DFT results

Formula & Symmetry & Case & Functional & Computed electronic band gap [eV] & experiment \\
\hline
NaIrTe2 & P-3m1 & - & HSE06 & 1.18 & - \\
BaB2GeO6 & R-3 & +1.5% uniaxial strain along [0001], other dimensions held & PBEsol & 4.23 & - \\
hexagonal NbS (niobium monosulfide) & P6$_{3}$/mmc & started as wurtzite & PBEsol & 0.00 & - \\
orthorhombic Ag$_{4}$PdRh & Pmmm & - & N12 & 0.00 & - \\
tetragonal CsH$_{2}$I$_{4}$Rb & I422 & - & PBEsol & 3.80 & - \\
trigonal Ac$_{2}$BrNO & P3m1 & - & HSE06 & 2.60 & - \\
tetragonal AuV & P4/nmm & - & r2SCAN+rVV10 & 0.00 & - \\
cubic AsIrZr & F-43m & on the lattice of TiIrAs & HSE06 & 2.29 & - \\
ZnTe & F-43m & - & optB88-vdW & 0.95 & band gap 2.26 eV (bulk) \\
rhombohedral NbRb$_{3}$SeTe$_{3}$ & R3m & +2.4% biaxial strain in the (0001) plane & evGW0@r2SCAN & 3.01 & - \\
triclinic ClCsHORb & P1 & - & HISS & 5.51 & - \\
rhombohedral CuInSe$_{2}$ (copper indium diselenide) & R3m & - & HSE06 & 0.00 & CuInSe2 (chalcopyrite, I-42d): band gap 1.02 eV (300 K) \\